Simulation summary

We ran EAM (force field) on Au5Cu in P4/mmm and found that its volume is 15.9 Å³ per atom.
When Ru4NiAl2Ge3 in Cm is calculated with PBEsol, the volume is 13.1 Å³ per atom.